DFT results

When Mg3S2Te (Immm) is calculated with TPSS (remark: doubtful), the electron effective mass m* is 0.31 mₑ. We ran rev-vdW-DF2 on HfZr2PtSe8 (P1) (remark: doubtful: the gap is so narrow that the bands may be inverted) and found that its electron effective mass m* is 0.69 mₑ. We ran r²SCAN on AlLiO6Pb2 (P-31m, no. 162) and found that its electron effective mass m* is 0.11 mₑ. We ran BLYP on MgZn5S4Se2 (P3m1) (at 2 GPa) and found that its electron effective mass m* is 0.17 mₑ. We ran r²SCAN on Ba2O6TaY (P4/mmm, no. 123) (remark: doubtful) and found that its electron effective mass m* is 0.51 mₑ. We ran GGA-PBEsol on chalcopyrite CuAlS2 (I-42d) (+4.5% shear strain between [100] and [001]) and found that its electron effective mass m* is 0.20 mₑ. When unstrained CuAlS2 (I-42d) is measured, the electron mass is 0.12 m_e (single crystal, exciton reflectivity analysis). When BF15O3Te3 (P6_3/m, no. 176) (+3% isotropic strain within the (0001) plane) is calculated with HSE06+D3, the electron effective mass m* is 1.17 mₑ. We ran WC on F3InK (R3, no. 146) (remark: doubtful) and found that its electron effective mass m* is 0.71 mₑ. When AlS (P6_3/mmc, no. 194) is calculated with r2SCAN+D3(BJ), the electron effective mass m* is 0.53 mₑ. We ran r²SCAN on SrMg4O5 (C2/m) (+3% biaxial strain in the (001) plane) and found that its electron effective mass m* is 0.36 mₑ. When SiC (P3m1) (-1% biaxial strain in the (11-20) plane) is calculated with revTPSS, the electron effective mass m* is 0.34 mₑ. In experiments on unstrained SiC (α, wurtzite, P63mc), the electron mass is 0.6 m_e. We ran HLE17 on thortveitite-type O7Sc2Si2 (5 GPa) and found that its electron effective mass m* is 2.85 mₑ. When C6H6AlIO2 (P-1) (at 0.5 GPa) is calculated with rev-vdW-DF2 (remark: doubtful), the electron effective mass m* is 4.47 mₑ. We ran PBEsol+U on O8PSc2V (I-4m2, no. 119) (3 GPa) and found that its electron effective mass m* is 1.55 mₑ. When CaB2GeO6 (R-3) is calculated with GGA-PBEsol, the electron effective mass m* is 1.36 mₑ. We ran WC on FHZn (Pmn2_1, no. 31) and found that its electron effective mass m* is 0.32 mₑ.